Calculated properties

freestanding (111)-oriented monoclinic HfO2 (P21/c) thin film with a thickness of 5 cation layers, clean surface, 1×2 supercell
functional: PBEsol on r2SCAN+rVV10 geometries
remark: not checked against measurements
surface energy (mean of both faces): 1.40 J/m^2
relative energy ΔE referenced to monoclinic P21/c bulk: 424.9 meV per cation
magnitude of the vacuum potential step across the slab: 0.00 eV

a free-standing (001) film of 4 cation layers cut from tetragonal (P42/nmc) Hf0.5Zr0.5O2, indexed on a 3.6 × 3.6 × 5.2 Å cell, Hf and Zr in alternate planes, bare
functional: r2SCAN on r2SCAN+rVV10 geometries
remark: not checked against measurements; it may have no barrier to the lower form; only metastable
surface energy (mean of both faces): 1.41 J/m^2
relative energy ΔE referenced to monoclinic P21/c bulk: 678.2 meV per cation
magnitude of the vacuum potential step across the slab: 0.00 eV

vacuum-separated ZrO2 (101) slab containing 5 cation planes and constructed from the tetragonal structure (space group P42/nmc), indexed with a = 3.6 Å, b = 3.6 Å, c = 5.2 Å, (1×2) surface cell, unpassivated
functional: PBEsol on r2SCAN+rVV10 geometries
remark: not checked against measurements
surface energy (mean of both faces): 1.17 J/m^2
relative energy ΔE referenced to monoclinic P21/c bulk: 409.4 meV per cation
parent bulk phase energy with the monoclinic (P21/c) bulk set to zero: 78.7 meV per cation
magnitude of the vacuum potential step across the slab: 0.00 eV

RhSi(001) surface (Pnma), outer planes as cut: Si/Si/Rh/Rh at depths of 0.0/0.7/1.7/2.3 Å, axes: 5.6 × 3.1 × 6.4 Å
functional: rev-vdW-DF2
remark: not checked against measurements
surface energy (at mid-range chemical potentials): 2.26 J/m^2
surface energy (Si-poor limit): 2.73 J/m^2
surface energy (Si-rich limit): 1.80 J/m^2

unsupported 6-cation-layer slab model of the (100) surface of cubic fluorite CeO2 (Fm-3m), H2O adsorbed on both faces, 4 per 29 Å² on each
functional: LDA on r2SCAN+rVV10 geometries
remark: the same calculation in r2SCAN+rVV10 missed its lab check
surface energy (mean of both faces, relative to the crystal and free H2O at 0 K): -1.41 J/m^2
integral adsorption energy per H2O, starting from the uncovered film (negative for exothermic uptake): -1.527 eV

unsupported MgO(210) film (NaCl structure, Fm-3m, 5 cation layers), clean slab
functional: HSE06 on r2SCAN+rVV10 geometries
remark: not checked against measurements
surface energy (mean of both faces): 1.84 J/m^2
energy relative to the bulk rock salt (Fm-3m) phase: 901.1 meV per cation
magnitude of the vacuum potential step across the slab: 0.01 eV

freestanding (001)-oriented brookite (Pbca) TiO2 film 7 cation layers thick, clean slab, indexed to a 9.2 × 5.4 × 5.1 Å bulk cell
functional: r2SCAN on r2SCAN+rVV10 geometries
remark: not checked against measurements
surface energy (mean of both faces): 1.15 J/m^2
magnitude of the vacuum potential step across the slab: 0.00 eV

(001)-cut slab of θ-Al2O3 (C2/m) with 6 cationic layers and vacuum on both sides, indexed on a 11.8 × 2.9 × 5.6 Å cell, 2×1 cell, with 2 × (O replaced by 2 F) on each face per 34 Å² cell
functional: r2SCAN on r2SCAN+rVV10 geometries
remark: not checked against measurements
surface energy (mean of both faces, relative to the crystal and free HF and H2O at 0 K): -0.78 J/m^2
energy relative to the bulk α (corundum, R-3c) phase and free HF and H2O at 0 K: -84.1 meV per cation
energy of the crystal that it was cut from relative to the bulk α (corundum, R-3c) phase: 54.6 meV per cation
total-energy change per oxygen atom of the bare film replaced by 2 F, with uptake of HF and release of H2O (exothermic if negative): -3.504 eV
magnitude of the vacuum potential step across the slab: 0.00 eV

TiSi (Pnma), (111) surface, outer planes as cut: Ti/Si/Si/Ti at depths of 0.0/0.6/1.0/1.6 Å, axes: 6.5 × 3.6 × 5.0 Å
functional: rev-vdW-DF2
remark: not checked against measurements
surface energy: 2.45 J/m^2

CoSi2, (221) surface, fluorite structure, unreconstructed, terrace ending in a whole Si-Co-Si layer, vicinal to (111), lowest-energy edge termination in PBEsol at midway chemical potentials, whose least coordinated atom is Co with 6 neighbours, stoichiometric
functional: LDA on rescaled PBEsol geometries
remark: not checked against measurements
surface energy: 2.02 J/m^2

Ni2Si (Pnma), (012) surface, outer planes as cut: Ni/Ni/Si/Si at depths of 0.0/0.1/0.3/0.5 Å, axes: 5.0 × 3.7 × 7.0 Å
functional: optB88-vdW//rev-vdW-DF2
remark: not checked against measurements
surface energy: 2.02 J/m^2

Ni2Al3 (P-3m1), (01-11) surface, outer planes as cut: Al/Ni/Al/Al at depths of 0.0/0.5/0.9/1.9 Å, axes: 4.0 × 4.0 × 4.9 Å
functional: r2SCAN+rVV10//rev-vdW-DF2
remark: not checked against measurements
surface energy (at mid-range chemical potentials): 2.46 J/m^2

NiAl (Pm-3m), (6 -1 1) surface plane, unreconstructed, vicinal to Al-ended (100), second lowest-energy edge termination in PBEsol at midway chemical potentials, whose least coordinated atom is Al with 6 neighbours, stoichiometric
functional: RPBE on rescaled PBEsol geometries
remark: not checked against measurements
surface energy (chemical potentials midway between the pure elements' limits): 1.94 J/m^2